Simulation summary

## rammelsbergite (NiAs2) (Pnnm)
MACE-MPA-0 (machine-learned potential) results
ΔHf: -0.3 eV per atom

## KCNS (Pbcm)
PBEsol results
ΔHf: -0.4 eV per atom
expt.: formation enthalpy = -200.2 kJ/mol (298 K)

## FeOCl-type titanium nitride iodide
r2SCAN results
remark: doubtful: it includes the strain energy of another functional's geometry
ΔHf: -1.4 eV per atom

## A-type scandium sesquioxide
SevenNet-0 (machine-learned potential) results
ΔHf: -3.5 eV per atom
expt.: Sc2O3 (cubic, Ia-3): formation enthalpy = -1909 kJ/mol, or -3.957 eV/atom